Computed values

DFT-r2SCAN run on KNa3H4 (space group Pm-3m, cubic) finished: mixing energy relative to NaH and KH in the Fm-3m structure = 51.33 meV atom⁻¹